Computed values

DFT-HSE06 run on MgCu2Ga2S5 (space group Cm) finished: mean distance from Ga to its 4 nearest neighbours = 2.304 Å
DFT-r2SCAN run on InGaPSb (space group Cm) finished: mean distance from Ga to its 4 nearest neighbours = 2.559 Å
DFT-HSE06 run on In2GaAlSb4 (space group Amm2) finished: mean distance from Ga to its 4 nearest neighbours = 2.688 Å
DFT-r2SCAN run on InGa3AlP5 (space group Cm) finished: mean distance from Ga to its 4 nearest neighbours = 2.372 Å, mean distance from In to its 4 nearest neighbours = 2.524 Å
DFT-r2SCAN run on Al3Ga5C2O8 (space group P1) finished: mean distance from Ga to its 4 nearest neighbours = 1.908 Å
DFT-r2SCAN run on CuAlGaS3Br (space group Cm) finished: mean distance from Ga to its 4 nearest neighbours = 2.299 Å, mean distance from Al to its 4 nearest neighbours = 2.284 Å
DFT-r2SCAN run on AlGaP2 (space group Pmn2_1) finished: mean distance from Ga to its 4 nearest neighbours = 2.371 Å
DFT-HSE06 run on In2GaBP3Sb (space group Amm2) finished: mean distance from Ga to its 4 nearest neighbours = 2.424 Å
DFT-r2SCAN run on InGa2AlSbP3 (space group Pm) finished: mean distance from Ga to its 4 nearest neighbours = 2.469 Å, mean distance from In to its 4 nearest neighbours = 2.603 Å
DFT-r2SCAN run on Ca6AlGa3As8 (space group P1) finished: mean distance from Ga to its 4 nearest neighbours = 2.482 Å
DFT-HSE06 run on Al3GaGeAs2Se (space group Cm) finished: mean distance from Ga to its 4 nearest neighbours = 2.496 Å, mean distance from Al to its 4 nearest neighbours = 2.473 Å
DFT-PBEsol run on Ba2AlGa3O8 (space group P1) finished: mean distance from Ga to its 4 nearest neighbours = 1.843 Å
DFT-r2SCAN run on InGaS2Te (space group Cc) finished: mean distance from Ga to its 4 nearest neighbours = 2.395 Å, mean distance from In to its 4 nearest neighbours = 2.636 Å
DFT-HSE06 run on Al2Ga2GeSb2Te (space group C2) finished: mean distance from Ga to its 4 nearest neighbours = 2.638 Å, mean distance from Al to its 4 nearest neighbours = 2.632 Å
r2SCAN+D3(BJ) run on Al3GaTeSe2S (space group Pm) finished: mean distance from Ga to its 4 nearest neighbours = 2.522 Å, mean distance from Al to its 4 nearest neighbours = 2.469 Å
DFT-r2SCAN run on In4Ga2AlAsSb6 (space group Cm) finished: mean distance from Ga to its 4 nearest neighbours = 2.670 Å, mean distance from In to its 4 nearest neighbours = 2.797 Å
DFT-r2SCAN run on In3GaAl2P4As2 (space group Cm) finished: mean distance from Ga to its 4 nearest neighbours = 2.411 Å, mean distance from In to its 4 nearest neighbours = 2.570 Å
DFT-r2SCAN run on Cd3InGa2Sb3S3 (space group Cm) finished: mean distance from Ga to its 4 nearest neighbours = 2.542 Å, mean distance from In to its 4 nearest neighbours = 2.712 Å
DFT-r2SCAN run on CsGaSe2 (space group C2/c) finished: mean distance from Ga to its 4 nearest neighbours = 2.420 Å
DFT-HSE06 run on AlGa3C2O2 (space group Fmm2) finished: mean distance from Ga to its 4 nearest neighbours = 2.005 Å
DFT-r2SCAN run on Cd3In2GaSb3S3 (space group Cm) finished: mean distance from Ga to its 4 nearest neighbours = 2.537 Å, mean distance from In to its 4 nearest neighbours = 2.707 Å
DFT-r2SCAN run on In2Al2GaP4As (space group Imm2) finished: mean distance from Ga to its 4 nearest neighbours = 2.406 Å
DFT-HSE06 run on Cu2AlGaCl8 (space group C2) finished: mean distance from Ga to its 4 nearest neighbours = 2.196 Å, mean distance from Al to its 4 nearest neighbours = 2.153 Å
DFT-r2SCAN run on GaB3N4 (space group Cm) finished: mean distance from Ga to its 4 nearest neighbours = 1.832 Å, mean distance from B to its 4 nearest neighbours = 1.629 Å